Simulation summary

According to HSE, Mg₄TeO₇ in F4̄3m, No. 216 has a calculated maximum gap around the Fermi energy of 2.335 eV and a calculated energy of the lowest unoccupied state relative to the highest occupied state of 2.335 eV.
At the PBE+D3 level, Cu₂In₂STeSe₂ in C2, No. 5 (remark: doubtful: it includes the strain energy of another functional's geometry) shows a ΔE_mix vs. C2 Cu₂In₂SSe₃ and C2 Cu₂In₂STe₃ of 3.634 meV atom⁻¹.
At the PBE+D3(BJ) level, a (112̄0) surface slab of MgSnAs₂ (slab thickness of about 9 Å, surface indexed in the ordered cell) shows a calculated band gap of 0.6 eV.
According to PET-OMAD-S+D3(BJ) (machine-learned potential), 3R-molybdenum diselenide has a volume per atom of 19 Å^3/atom.
According to revPBE, TiSiGe in P2/c has a density of states N(E) averaged over approximately EF ± 0.4 eV of 0.351 states/eV per atom.
At the PBE+D3(BJ) level, SnGeSi₆O₁₆ in C2/m, No. 12 (remark: doubtful: it includes the strain energy of another functional's geometry) shows a ΔE_mix vs. C2/m GeSi₃O₈ and C2/m SnSi₃O₈ of 10.72 meV atom⁻¹.
At the HSE06@PBE level, a (0001)-oriented phenacite-type germanium nitride surface (4.7 Å thick film) shows an IP of 6.9 eV.
At the PBE+D3 level, a (110)-oriented CuSn₄ surface in Ccce, No. 68 (8.3 Å thick film) shows a work function Φ of 4.0 eV.
According to HSEsol, a (112̄0)-oriented SnSi₃ surface in R3m, No. 160 (slab thickness 8.1 Å, H-passivated) has an IP of 5.0 eV.
At the GGA-PBEsol level, the (100) surface of AgCuIn4 in I422 (6.8 Å film) shows a surface energy per unit area of 0.6 J/m².
At the PET-MAD-S 1.6 (machine-learned potential) level, Pd2AuCu3Sn6 in R3 shows a volume per atom of 20 Å^3/atom.
At the GGA-PBEsol level, a (010)-oriented SiSn surface in Amm2, No. 38 (slab thickness 12.7 Å, H-passivated) shows an E_vac − E_CBM of 3.6 eV.